First-principles data

CuCo2Hf (P4/mmm) by DFT (LDA) -> bulk modulus B 215 GPa
Co4Lu3YC4 (I-42m) by MACE-MPA-0 (machine-learned potential) -> bulk modulus B 156 GPa
Mg6Se4TeS (Cm) by PET-OMat-S (machine-learned potential) -> bulk modulus B 44 GPa
Mg2Sr2BaAs4 (C2/m) by PET-OMat-S (machine-learned potential) -> bulk modulus B 42 GPa
ordered Mg0.5Zn0.5S0.75Te0.25 (R3m) by DFT-PBEsol -> bulk modulus B 57 GPa
VLa2CdO6 (R-3) by DFT-PBEsol -> bulk modulus B 141 GPa
ordered Ba0.5Sr0.5FeO3 (Fm-3m) by DFT-HSE06 -> bulk modulus B 160 GPa
PtW (Pmma) by DFT-HSE06 -> bulk modulus B 332 GPa